{"compound": "ordered Mg0.125Zn0.875O", "space_group": "Cm", "system": "+0.8% biaxial strain in the (100) plane", "method": "DFT (r2SCAN)", "harmonic average of the effective mass of holes over crystal directions [m_0]": 0.702, "strain-induced change in total energy [meV per atom]": 0.858, "average in-plane stress (tensile positive) [GPa]": 1.464}
{"compound": "In7P4As3", "space_group": "R3m", "system": "R3m order with 29% unlike pairs", "method": "r2SCAN+rVV10", "harmonic average of the effective mass of holes over crystal directions [m_0]": 0.115}
{"compound": "AgTaO3", "space_group": "C2/m", "system": "at 6 GPa", "method": "DFT (r2SCAN)", "remark": "doubtful", "harmonic average of the effective mass of holes over crystal directions [m_0]": 1.641}
{"compound": "C7H8S", "space_group": "P21", "system": "+3.6% biaxial strain in the (010) plane", "method": "r2SCAN+D4", "harmonic average of the effective mass of holes over crystal directions [m_0]": 5.212}
{"compound": "C2H6Hg2O6S2", "space_group": "C2/c", "system": "at 3 GPa", "method": "MS0", "remark": "doubtful", "harmonic average of the effective mass of holes over crystal directions [m_0]": 1.750}
{"compound": "CsNaBi2Ti4O12", "space_group": "Amm2", "system": "-1% biaxial strain in the (001) plane", "method": "DFT (r2SCAN)", "remark": "doubtful", "harmonic average of the effective mass of holes over crystal directions [m_0]": 1.485}
{"compound": "YSc2In2N5", "space_group": "R3m", "system": "+0.75% uniaxial strain along [0001]", "method": "DFT (PBEsol)", "harmonic average of the effective mass of holes over crystal directions [m_0]": 0.409, "strain-induced change in total energy [meV per atom]": 0.614, "tension-positive uniaxial stress [GPa]": 2.314}
{"compound": "ZrSnPtS6", "space_group": "P3m1", "system": "-0.5% biaxial strain in the (0001) plane", "method": "DFT (LDA)", "harmonic average of the effective mass of holes over crystal directions [m_0]": 1.443}
{"compound": "alpha-SnSe", "system": "+2.4% shear strain between [100] and [010]", "experimental value": "unstrained SnSe (orthorhombic, Pnma): hole mass = 0.15 m_e (density-of-states)", "method": "rev-vdW-DF2", "harmonic average of the effective mass of holes over crystal directions [m_0]": 0.258, "50th-percentile optical transition energy [eV]": 2.418, "strain-induced change in total energy [meV per atom]": 0.547, "tangential stress [GPa]": 0.268}
{"compound": "C4H10F4GeS2", "space_group": "P21/c", "system": "at 6 GPa", "method": "DFT (PBEsol)", "remark": "doubtful", "harmonic average of the effective mass of holes over crystal directions [m_0]": 6.447}
{"compound": "La2CdS4", "space_group": "Fd-3m", "method": "WC", "remark": "doubtful", "harmonic average of the effective mass of holes over crystal directions [m_0]": 0.778}
{"compound": "Pb2ZrO2Se2", "space_group": "I4/mmm", "system": "+1% uniaxial strain along [110]", "method": "DFT (r2SCAN)", "harmonic average of the effective mass of holes over crystal directions [m_0]": 0.285, "strain-induced change in total energy [meV per atom]": 1.324, "tension-positive uniaxial stress [GPa]": 2.054}
{"compound": "C5H9NSe3S", "space_group": "P1", "method": "SCAN", "remark": "doubtful", "harmonic average of the effective mass of holes over crystal directions [m_0]": 6.835}
{"compound": "t-ZrO2", "system": "+2.25% shear strain between [001] and [110]", "method": "DFT (PBEsol)", "remark": "doubtful", "harmonic average of the effective mass of holes over crystal directions [m_0]": 1.543}
{"compound": "ScGa2AlN4", "space_group": "Pm", "system": "+4.5% shear strain between [100] and [010]", "method": "GLLB-SC", "remark": "doubtful", "harmonic average of the effective mass of holes over crystal directions [m_0]": 0.851}
{"compound": "Bi6TeO12", "space_group": "R-3", "method": "DFT (r2SCAN)", "harmonic average of the effective mass of holes over crystal directions [m_0]": 1.313, "Hill shear modulus [GPa]": 26.53, "Hill Young's modulus E_H [GPa]": 71.53, "C11 [GPa]": 106.4, "C12 [GPa]": 51.29}